(2×1) Si(100) with H on every dimer atom, one each, etch step (*Si)SiCl3 + Cl(g) → *Si• + SiCl4(g) (Cl• breaking the last Si-Si back bond; once the site has reacted with 2 HCl), 1.18 nm² cell by r2SCAN+rVV10 (remark: not checked against measurements; without the halogen atom's spin-orbit coupling) => energy of adsorption before the reaction step (negative if bound) -0.32 eV
α-cristobalite SiO₂(101) surface with a single-silanol density of 4.9 nm⁻², reaction O-Ni(acac)* + H2S → O-Ni(SH)* + Hacac (co-reactant's ligand exchange; following O-H* + Ni(acac)2 → O-Ni(acac)* + Hacac; the grafted Ni is bonded to one O and one OH of the surface), 1.63 nm² cell by r2SCAN+rVV10 (remark: not checked against measurements) => energy of adsorption before reaction, with negative values for bound states -0.58 eV, energy of reaction between isolated reactants and isolated products 0.83 eV, energy of the separated products relative to the separated reactants, at the best site found 0.76 eV, energy of the adsorbed products relative to the separated reactants, before desorption -0.26 eV, product desorption energy 1.09 eV
(2×1) Ge(100) with Cl on every dimer atom, one each, etch step (*Ge)2(*GeCl)GeCl + Br(g) → (*Ge)2GeBrCl + *GeCl• (Br• breaking the Ge-Ge dimer bond), 1.28 nm² cell by HSE06-D3(BJ)//r2SCAN+rVV10 with a ωB97M-V cluster correction (remark: not checked against measurements; without the halogen atom's spin-orbit coupling) => energy of adsorption before the reaction step (negative if bound) -0.18 eV, energy of reaction, separated reactants to product -1.18 eV
β-Si3N4(0001) with 6.0 NH2 and 6.0 NH per nm², reaction N-H* + NiCp2 → N-Ni(C5H5)* + CpH (first ligand exchange), 1.50 nm² cell by HSE06-D3(BJ)//r2SCAN+rVV10 (remark: not checked against measurements) => energy of adsorption before reaction, with negative values for bound states -0.56 eV, energy of the separated products relative to the separated reactants, at the best site found 0.47 eV